Task: estimate the r2SCAN+U result for MnSb2O6 (P-31m).
Answer: density 5.96 g/cm³ and decomposition energy (negative if stable) 27 meV atom⁻¹

Q: What does G0W0 from r2SCAN give for MgZn4Se5 (P3m1)?
A: The theoretical direct–fundamental quasiparticle gap difference (G₀W₀, electron–hole interaction neglected) is 0.00 eV.